DFT results

## Ca2Ag3AlSn4 (space group C222), Pb substituting for Sn (site 3 of 3), 1 in 12
HSE06 hybrid DFT results
density of states within about 0.4 eV of the Fermi level: 0.180 states/eV per atom

## N3PZn2 (space group Cmc21), Se substituting for N (Se_{N}) (next to 1 P), 1 in 18
DFT (PBEsol) results
net spin moment of the cell: 0.926 μB
largest spin moment on one atom: 0.108 μB